Compound	Symmetry	System	Method	Remark	Maximum host-atom displacement [Å]
YSc5S6	C2/m, #12	neutral interstitial N atom, cell size N_atoms = 36	r²SCAN	-	0.380
La2Zr2GeO9	C2/m, #12	neutral Zr-on-La antisite (14-fold site), cell size N_atoms = 28	r²SCAN	-	0.854
LaCoZn	P31m, #157	neutral interstitial Ar atom, cell size N_atoms = 27	PBEsol	-	3.098
RbGeSbBr6	P312, #149	neutral interstitial F atom, cell size N_atoms = 27	PBEsol	-	1.454
Ti2VB2	P4/mbm, #127	neutral interstitial He atom, cell size N_atoms = 30	r²SCAN	-	0.127
BaAu3Si	C2/m, #12	neutral Au vacancy (8-fold site), cell size N_atoms = 30	r²SCAN	-	0.288
ordered Ga0.5Al0.5Sb	C222, #21	neutral interstitial H atom, cell size N_atoms = 24	r²SCAN	-	0.546
ordered Ga0.125Al0.875P0.875As0.125	Cm, #8	neutral interstitial Li atom, cell size N_atoms = 32	r²SCAN	-	0.068
r-boron nitride	R3m, #160	neutral interstitial H atom, cell size N_atoms = 50	r2SCAN+rVV10	-	0.420
FeCo3	I4/mmm, #139	neutral interstitial O atom, cell size N_atoms = 32	PBEsol	-	0.128
Au5Sb3	Pmm2, #25	neutral Sb vacancy (site 1 of 3), cell size N_atoms = 32	PBEsol	doubtful: a reported test of magnetic order or of stability may not show what is said of it	1.248
ordered CdSe0.2Te0.8	I-4m2, #119	neutral Cd self-interstitial, cell size N_atoms = 30	r²SCAN	-	0.128
Pd3Ni3GeSi5	P4mm	neutral Ge vacancy, 48-atom cell	r²SCAN	-	0.125
NbWMo2Se8	Imm2, #44	neutral Se vacancy (site 2 of 4), cell size N_atoms = 24	r2SCAN+rVV10	doubtful: the cell may not be fully relaxed	0.039
orthorhombic perovskite potassium niobium oxide	-	neutral interstitial F atom, cell size N_atoms = 30	HSE06	-	1.420
RbZn4P3	R-3m, #166	neutral interstitial O atom, cell size N_atoms = 32	r²SCAN	-	0.478
ordered CdS0.125Se0.125Te0.75	R3m, #160	neutral Cd self-interstitial, cell size N_atoms = 48	r²SCAN	-	0.222
VW2TaS8	P3m1	neutral V interstitial, 36-atom cell	rVV10	-	0.187
Sc3Pd12Sb	P4/mmm, #123	neutral interstitial C atom, cell size N_atoms = 32	r²SCAN	-	0.216
Rb2P3	Fmmm, #69	neutral Rb self-interstitial, cell size N_atoms = 30	r²SCAN	-	0.975
In2AlN3	Cm	neutral Cu interstitial, 36-atom cell	r²SCAN	-	0.688
MgSn2O3	Pmmn, #59	neutral O self-interstitial, cell size N_atoms = 24	r2SCAN+D3(BJ)	-	0.522
Pb2ZrTiO6	P4mm	neutral Li interstitial, 30-atom cell	r²SCAN	-	0.529
TaRhP	P31m, #157	neutral interstitial C atom, cell size N_atoms = 27	r²SCAN	-	0.258